Compound & Space group & System & Theory & Remark & Surface energy σ [J m-2] \\
\hline
ScCoCuIn (110) & F$\bar{4}$3m & 8.8 Å film & N12 & doubtful: it includes the strain energy of another functional's geometry & 1.45 \\